First-principles data

## ZnInGaO4 [R3m], Co on In's site, ordered model, charge +1, 1 unpaired electron, no free-carrier scattering, 1e20 defects/cm³
HSE06 (partly with r²SCAN force constants) + T-matrix and Boltzmann transport results
remark: the same calculation in r2SCAN missed its lab check on dopants that give free carriers; the defect's scattering is probably a little low; leaves out scattering by the defect's spin or reorientation; the change in the bonds probably reaches beyond the atoms calculated; the real, disordered material conducts heat much less well
mean phonon-defect scattering rate at 0.5 THz (force-constant perturbation only): 0.013 ns⁻¹
mean phonon-defect scattering rate at 1 THz (force-constant perturbation only): 0.20 ns⁻¹
mean phonon-defect scattering rate at 1.5 THz (force-constant perturbation only): 1.2 ns⁻¹
mean phonon-defect scattering rate at 2 THz (force-constant perturbation only): 3.1 ns⁻¹
mean phonon-defect scattering rate at 3 THz (force-constant perturbation only): 48 ns⁻¹
mean phonon-defect scattering rate at 4 THz (force-constant perturbation only): 64 ns⁻¹

## corundum-type gallium(III) oxide, Mn at the Ga position (Mn_Ga), 1 × 10^20 defects per cm^3, each with charge +1 and 3 unpaired electrons, no phonon scattering by free carriers
r²SCAN + T-matrix and Boltzmann transport results
remark: this method missed its lab check on dopants that give free carriers; the defect's scattering is probably a little low; leaves out scattering by the defect's spin or reorientation
mean phonon-defect scattering rate at 1.5 THz (force-constant perturbation only): 0.26 ns⁻¹
mean phonon-defect scattering rate at 2 THz (force-constant perturbation only): 0.99 ns⁻¹
mean phonon-defect scattering rate at 3 THz (force-constant perturbation only): 8.2 ns⁻¹
mean phonon-defect scattering rate at 4 THz (force-constant perturbation only): 37 ns⁻¹
mean phonon-defect scattering rate at 6 THz (force-constant perturbation only): 24 ns⁻¹
mean phonon-defect scattering rate at 8 THz (force-constant perturbation only): 48 ns⁻¹

## cubic indium(III) oxide, Sc at the In position (Sc_In), In(C2) site, q = +2, without phonon-carrier scattering, n_def = 1e20 cm⁻³
r²SCAN + T-matrix and Boltzmann transport results
remark: this method missed its lab check on dopants that give free carriers; the defect's scattering is probably a little low
mean phonon-defect scattering rate at 0.5 THz (force-constant perturbation only): 0.042 ns⁻¹
mean phonon-defect scattering rate at 1 THz (force-constant perturbation only): 0.63 ns⁻¹
mean phonon-defect scattering rate at 1.5 THz (force-constant perturbation only): 3.1 ns⁻¹
mean phonon-defect scattering rate at 2 THz (force-constant perturbation only): 12 ns⁻¹
mean phonon-defect scattering rate at 3 THz (force-constant perturbation only): 69 ns⁻¹
mean phonon-defect scattering rate at 4 THz (force-constant perturbation only): 72 ns⁻¹

## β-silicon nitride, Se at the N position (Se_N), site: N 2c (3-fold axis), charge state: -1, 1E20 defects/cc, w/o free-carrier scattering
r²SCAN + T-matrix and Boltzmann transport results
remark: this method missed its lab check on dopants that give free carriers; the defect's scattering is probably a little low; this method makes the pure crystal's conductivity far too high
mean phonon-defect scattering rate at 2 THz (force-constant perturbation only): 0.63 ns⁻¹
mean phonon-defect scattering rate at 3 THz (force-constant perturbation only): 8.7 ns⁻¹
mean phonon-defect scattering rate at 4 THz (force-constant perturbation only): 12 ns⁻¹
mean phonon-defect scattering rate at 6 THz (force-constant perturbation only): 160 ns⁻¹
mean phonon-defect scattering rate at 8 THz (force-constant perturbation only): 150 ns⁻¹
mean phonon-defect scattering rate at 12 THz (force-constant perturbation only): 140 ns⁻¹